Computed values

## VIr2Co [No. 123], substitutional titanium impurity at the vanadium site, 1 in 8
MS1 results
remark: doubtful: it includes the strain energy of another functional's geometry
substitution energy: -0.84 eV